Compound	Symmetry	Theory	Remark	Heat of formation [eV per atom]
Ti3ZnCu2Ga6	C2/m	LDA	doubtful: it includes the strain energy of another functional's geometry	-0.43